DFT results

## lateral Si diffusion within the coincidence-lattice interface of Al(111) on Ti-terminated TiN(111), periodic interface cell with 13:12 surface cells, 16.1° between the lattices, TiN strain -1.7% × -1.7%
RPBE results
remark: the same calculation in r2SCAN missed its lab check; an idealized interface; may depend on the cell's width
migration barrier of the Si interstitial or interstitialcy (along [-101]): 0.59 eV
migration barrier of the Si interstitial or interstitialcy (along [1-21]): 0.59 eV